Computed values

Task: estimate the Boltzmann equation in the hybrid HSE06 result for Ca₁₁Fe₂N₁₀ [Cm] (remark: without scattering by spins).
Answer: lattice thermal conductivity anisotropy ratio κ_max/κ_min at 300 K (BTE, HSE06) 1.79, min. principal κL (300 K, BTE, HSE06) 2.02 W/m·K and Tr(κph)/3 at 300 K at the HSE06 level 2.71 W/m·K

Task: estimate the Boltzmann equation in the hybrid HSE06 result for Ca₂InOsO₆ [P2₁/c] (remark: without scattering by spins).
Answer: lattice thermal conductivity anisotropy ratio κ_max/κ_min at 300 K (BTE, HSE06) 1.16, min. principal κL (300 K, BTE, HSE06) 5.18 W/m·K and Tr(κph)/3 at 300 K at the HSE06 level 5.47 W/m·K